Calculations on rhombohedral LiPt2Ga4 intermetallic (R-3m, no. 166) with r2SCAN yield a hyperbolic bandwidth of 0.00 eV, a CIELAB chroma of 21, a lightness in CIE L*a*b* colour space of 80, a colour coordinate a* of 8, a b* component in CIE L*a*b* color space of 19 and a lowest plasma energy ħω_p over all polarisations of 7.71 eV.

Calculations on orthorhombic NaSi2N3 (Imm2, no. 44) with HSE06 yield a theoretical smallest direct band-gap energy Eg,dir of 4.47 eV, a ρ of 3.16 g/cc and an E_hull (compound itself excluded from the hull) of 97 meV atom⁻¹.

Calculations on orthorhombic Lu2Pt intermetallic (Pnma, no. 62) with r2SCAN+rVV10 yield a hyperbolic bandwidth of 0.00 eV, a CIELAB chroma of 5, a lightness in CIE L*a*b* colour space of 76, a colour coordinate a* of -3, a b* component in CIE L*a*b* color space of 4 and a lowest plasma energy ħω_p over all polarisations of 1.77 eV.

Calculations on hexagonal HfZr intermetallic (P-6m2, no. 187) with phonons alone in PBEsol, at 300 K yield an electron λ_mfp(300 K) of 5.0 nm.